| Crystal | Method | Remark | Minimum energy thermochemically required for the reaction at 0 K [eV] |
|---|---|---|---|
| gas-phase dissociative ionization e⁻ + InH2(NMe3) → InH2⁺ + NMe3 + 2 e⁻ | CCSD(T)//ωB97X-D3(BJ) | not checked against measurements | 7.52 |
| gas-phase reaction e + BFCl2 → BCl2 + F⁺ + 2e | CCSD(T)//ωB97X-D3(BJ) | not checked against measurements | 24.42 |